{"compound": "FrRh(SO4)2", "space_group": "P-1, triclinic", "method": "r²SCAN", "modulus of the sulfur nuclear quadrupole coupling e²Qq/h [MHz]": 4.01, "S NQR frequency ν_NQR (highest line) [MHz]": 2.01}
{"compound": "C3H14F5N", "space_group": "P-1, triclinic", "method": "r²SCAN+rVV10", "⟨q_Bader⟩(C) [e]": 0.26, "⟨q_Bader⟩(H) [e]": 0.30, "⟨q_Bader⟩(N) [e]": -1.08, "⟨q_Bader⟩(F) [e]": -0.79}
{"compound": "Ba2CaWN4", "space_group": "Fddd, orthorhombic", "method": "r²SCAN", "energy offset between the first and second valence bands [eV]": 0.00}
{"compound": "La4ZnSn8", "space_group": "Pmm2, orthorhombic", "method": "r²SCAN", "average volume per atom [Å³/atom]": 29}